Computed values

layered LiMoO2 (space group No. 166) by vdW-DF3-opt1 → mean atomic volume 8.9 Å^3/atom
Ca4NBiTe (space group Cmcm) by PBEsol → m_h* (harmonic average over directions) 0.216 m₀, Hill-averaged shear modulus G_H 30.24 GPa, Hill Young's modulus E_H 74.90 GPa, Poisson's ratio ν_H in the Hill approximation 0.238, isotropic aggregate V_P 4.326 km s⁻¹
Fr4ZnAs2 (space group No. 166), cell parameters taken from Fr4ZnP2 by HSE06 → calculated smallest valence-to-conduction band gap at the same k-point 1.247 eV
K2NiF4-type Ba2ZrO4, -1% [100] uniaxial strain by r²SCAN → lowest Γ-point phonon frequency excluding acoustic modes (imaginary reported as negative) 83.81 cm^-1, orientation-averaged phonon thermal conductivity at 300 K 4.104 W m⁻¹ K⁻¹, lattice thermal conductivity perpendicular to the c axis at 300 K 4.474 W m⁻¹ K⁻¹, κ_L along the c axis at 300 K 3.364 W m⁻¹ K⁻¹, orientation-averaged phonon thermal conductivity at 300 K for isotopically pure material 4.122 W m⁻¹ K⁻¹
LaRuSi (space group No. 129) by vdW-DF3-opt2 → calculated band-gap energy 0.00 eV
HfNb4Mo (space group No. 38) by PBEsol → average DOS within approximately ±0.4 eV of the Fermi level 1.190 states/eV per atom, Hill-averaged shear modulus G_H 40.94 GPa, Hill Young's modulus E_H 113.9 GPa, highest Gamma-point phonon wavenumber of the calculated cell 219.1 cm^-1, ΔE_mix vs. Cmmm Hf5Mo and Cmmm Nb5Mo 34.72 meV per atom, Poisson's ratio ν_H in the Hill approximation 0.391
Cu2FeBr4 (space group I-42m) by LDA → formation energy from the elements -0.59 eV atom⁻¹
CdZn5S4Se2 (space group No. 156), shear strain of +1.12% between the [11-20] and [1-100] directions by HSE06 → average nearest-neighbor distance 2.390 angstrom, shortest Cd–X distance (X in the first shell) 2.529 angstrom, longest center-to-vertex distance in the Cd coordination polyhedron 2.574 angstrom
AgLi2LaP2 (space group No. 164), -3% [0001] uniaxial strain by PBEsol+D3(BJ) → E_strained − E_unstrained 6.805 meV per atom, uniaxial stress σ (positive in tension) -4.361 GPa
Ag2ZnPbTe4 (space group No. 121), 4 GPa by r²SCAN → lowest Γ-point phonon frequency excluding acoustic modes (imaginary reported as negative) 17.42 cm^-1
B2 nickel monoaluminide by HSE06 → average DOS within approximately ±0.2 eV of the Fermi level 0.278 states/eV per atom, average band velocity magnitude at E_F 10.98 10⁵ m/s
MgZn2O3 (space group Immm) by PBEsol → a-axis lattice constant 3.012 angstrom, b 4.253 angstrom, cell parameter along the c axis 9.010 angstrom, density 5.841 g/cm3, average nearest-neighbor distance 2.116 angstrom
ScPdGa5 (space group No. 123) by WC → mean atomic volume 17.0 Å^3/atom
ZnIn4As4S (space group No. 160) by MS1 (remark: doubtful: it includes the strain energy of another functional's geometry) → formation energy from the elements -0.31 eV atom⁻¹
Ba2SbBr (space group No. 166) by r²SCAN → electron band mass 0.43 m₀
Zr3SeTe5 (space group No. 156), (0001) in-plane biaxial strain of +1.6% by HSE06+D3(BJ) → average DOS within approximately ±0.2 eV of the Fermi level 0.168 states/eV per atom, E_strained − E_unstrained 4.579 meV per atom, average in-plane stress (tensile positive) 1.636 GPa